Simulation summary

PBEsol on HSE06 geometries run on monoclinic hafnium oxide (P21/c), silver in an interstitial position (Ag_i), charge 0, spin 1/2, about C1 symmetry, nucleus: Hf with 7 O at 2.09 to 2.32 Å and 1 Ag at 2.57 Å, 2.57 Å from the atom with the most spin (remark: hardly checked against measurements for such a metal; this charge is never the stable one; the orbital term is left out, and may be large; the isotropic part lacks core polarization) finished: ¹⁷⁷Hf Fermi contact hyperfine interaction = 11.1 MHz, dipolar ¹⁷⁷Hf hyperfine coupling constant T (A∥ = a_iso + 2T) = 6.65 MHz